Na$_4$MgGe$_2$Se$_6$ [C2], Ca$_\text{Na}$ (site 4 of 4), 1 in 8; HSE06 hybrid DFT (remark: doubtful: it includes the strain energy of another functional's geometry); substitution energy -0.54 eV